| Formula | Symmetry | Functional | ε1 at 633 nm | Imaginary part of the relative permittivity at 633 nm |
|---|---|---|---|---|
| CaPdAs2 | Cmcm, no. 63 | DFT-r2SCAN | 10 | 12 |
| CuCoMn4S8 | F-43m, no. 216 | DFT-r2SCAN | 4.4 | 7.3 |
| Zr6AgBi2 | P-62m | DFT-r2SCAN | 2.8 | 22 |
| HfPSe | Immm, no. 71 | DFT-r2SCAN | 14 | 5.6 |